{"formula": "wurtzite GaN", "sg": "P63mc", "case": "Ge on Ga's site next to a vacancy of Ga, charge 0, spin 1, about C1 symmetry, nucleus: Ga with 4 N at 1.92 to 1.97 Å, 4.76 Å from the atom with the most spin", "xc": "hybrid DFT (HSE06)", "e²qQ/h for ⁶⁹Ga [MHz]": -13.3, "electric field gradient asymmetry parameter": 0.48, "net spin within the atom's Voronoi cell [electrons]": -0.005, "spin-up minus spin-down s occupation in the atom's PAW sphere [electrons]": -0.006, "N_p↑ − N_p↓ in the atom's PAW sphere [electrons]": -0.011, "integrated d spin density inside the atomic PAW sphere [electrons]": 0.009}